Q: What does LDA on r2SCAN+rVV10 geometries give for a free-standing (-111) film of 6 cation layers cut from monoclinic (P21/c) ZrO2 (bare, doped with 1 Be for Zr and 1 O vacancy per 44 Å² cell, dopants in the middle layers) (remark: not checked against measurements)?
A: The Be solution energy with wurtzite BeO as the Be source and monoclinic ZrO<sub>2</sub> as the sink is 3.194 eV per Be and the absolute difference in vacuum-level step between the doped and undoped films is 0.29 eV.

Task: estimate the PBEsol on r2SCAN+rVV10 geometries result for a slab model of the orthorhombic Pca21 Hf<sub>0.5</sub>Zr<sub>0.5</sub>O<sub>2</sub> (100) surface (free-standing, 6 cation layers) (polar axis c, Hf and Zr in alternating planes, 1×2 cell, bare, doped with 1 Be for Hf and 1 O vacancy per 51 Å² cell, dopants in the second cation layer at the face with the lower vacuum level before doping) (remark: not checked against measurements; the doped film is only metastable).
Answer: Be solution energy with wurtzite BeO as the Be source and monoclinic HfO<sub>2</sub> as the sink 1.166 eV per Be and doping-induced shift in the vacuum-level offset (high-E<sub>vac</sub> side minus low-E<sub>vac</sub> side, as assigned before doping) -0.22 eV

Task: estimate the one-shot HSE06 on r2SCAN+rVV10 orbitals and geometries result for a free-standing (110) film of 6 cation layers cut from rutile (P42/mnm) TiO2 (2×1 cell, bare, doped with 1 Be for Ti and 1 O vacancy per 38 Å² cell, dopants in the middle layers) (remark: not checked against measurements).
Answer: solution energy (taking up wurtzite BeO and giving off rutile TiO2) 1.810 eV per Be